When the (012) surface of Y2PdGa (P21/m) is calculated with r2SCAN meta-GGA (remark: perhaps lowered by a distortion), the surface energy is 1.0 J/m². When Al2CS (Pna21) is calculated with r2SCAN+rVV10, the volume is 15 Å³ per atom. We ran r2SCAN, from the optical spectrum on D03 W3Ta and found that its plasma energy of the free electrons is 7.05 eV. When monoclinic zirconium tin oxide (ZrSnO4) (#13) (temperature: 900, bands: hse06, carriers: electrons, doping: 19) is calculated with strained cells' levels (r2SCAN, without spin-orbit coupling), the electrons' deformation potential is 4.4 eV.